Calculated properties

[ensemble Monte Carlo (on r2SCAN's valleys corrected by HSE06)] ZnIn2Se3 (space group R3m), bands: hse06, direction: fastest, kelvin: 300, field: 100, length: 50: electron vd,max = 1.12 10⁷ cm/s, E-field to attain 90% of max. electron velocity = 16 kV/cm, field strength at which the electron drift velocity vd peaks = 23 kV/cm, electron velocity roll-off from the peak field Ep to 2E_p = 32 %, electron drift velocity at 100 kV/cm = 0.44 10⁷ cm/s, electron ⟨E⟩ at 100 kV/cm = 0.521 eV
[r2SCAN] Pa2U2C3 (space group C2/m): net magnetization = 0.00 μ_B/atom
[HSE06] Tl12GeO4(TeO3)4 (space group I-43m): volume per atom = 22.3 Å³ per atom
[r2SCAN] NaBe6Al4SbO15 (space group R3m): volume per atom = 8.7 Å³ per atom
[HSEsol] MgBe3Te4 (space group Pmn21): volume per atom = 24.4 Å³ per atom
[r2SCAN+rVV10] NiGeS (space group Pbca): formation energy from the elements = -0.45 eV per atom
[AMSET without the carriers' screening of phonons (r2SCAN's bands fitted to HSE06's, with spin-orbit coupling)] Au3InO6 (space group C2/m), temperature: 900, bands: hse06, carriers: electrons, doping: 19: n-type carrier mobility at 900 K computed with AMSET = 3 cm²/Vs, electron drift mobility along the second-best axis at T = 900 K from AMSET = 4 cm²/Vs, relative contribution of polar optical phonons to electron scattering in the pure crystal at 900 K = 85 %, electron POP scattering rate at 900 K (undoped crystal) = 402.9 per ps, electron mobility at n = 10¹⁹ cm⁻³ and 900 K (AMSET) = 3 cm²/Vs, AMSET n-type conductivity at 900 K for n = 10¹⁹ cm⁻³ = 5 S/cm
[r2SCAN] PbPt4Rh3O8 (space group R-3m): r2SCAN resistivity of a square wire of width 8 nm at 300 K = 59.4 uOhm cm